rSCAN run on BaSrH2Br4 (Pm) (remark: doubtful: it includes the strain energy of another functional's geometry) finished: BaHBr₂–SrHBr₂ mixing energy (Pm endmembers as reference) = -0.579 meV atom⁻¹